Calculated properties

amorphous InGaZnO4 with a low mass density of 5.24 g cm⁻³, O atom (bonded to 2 In and 1 Zn; to 3 In and 1 Zn without the defect; 2.98 Å from the defect) at interstitial H (charge -1; as a hydroxyl; nearest metals Zn at 2.5 Å, Ga at 2.5 Å, In at 2.6 Å, In at 2.7 Å and Zn at 3.0 Å) by HSE06 on r2SCAN geometries (remark: such values missed their lab check; a learned potential made the glass; metals trap two of the electrons, and in HSE06 such forms are almost never as stable as charge +1; includes a lasting rearrangement of the glass) → NQCC C_Q for ¹⁷O 3.82 MHz